[PET-OMat-S (machine-learned potential)] Ag2Cu3Al2 intermetallic [#156]: formation energy from the elements = -0.01 eV/atom
[LDA] Sr5SSe4 [#139] (remark: doubtful: it includes the strain energy of another functional's geometry): formation energy from the elements = -2.14 eV/atom
[LDA] HfZr3Co4Ni4Zn4 [#215] (remark: doubtful: it includes the strain energy of another functional's geometry): formation energy from the elements = -0.37 eV/atom
[PBEsol] Rb2SbF5 [Cmcm]: formation energy from the elements = -2.63 eV/atom
[PBEsol] mercurous sulfate (Hg2SO4) [#13] (remark: doubtful: it includes the strain energy of another functional's geometry): formation energy from the elements = -1.00 eV/atom [observed: formation enthalpy = -741.99 kJ/mol, or -1.0986 eV/atom (298 K)]
[BLYP] Cr2Co5Ir intermetallic [#139] (remark: doubtful: it includes the strain energy of another functional's geometry): formation energy from the elements = 0.05 eV/atom
[SevenNet-l3i5 (machine-learned potential)] LiMn3Pt4Sn4 [P-43m]: formation energy from the elements = -0.42 eV/atom
[r²SCAN] Au3CuIn intermetallic [#14] (remark: doubtful: it includes the strain energy of another functional's geometry): formation energy from the elements = -0.11 eV/atom